Simulation summary

crystal, symmetry, system, method, cell length a [Å], unit-cell edge length c [Å], crystal density [g cm⁻³], average distance from each atom to its closest neighbor [Å], shortest Zr nearest-neighbour distance [Å], longest center-to-vertex distance in the Zr coordination polyhedron [Å]
ZrTi₃O₈, #115, -1.5% uniaxial strain along [001], DFT-PBE, 3.878, 9.830, 4.075, 1.978, 2.027, 2.195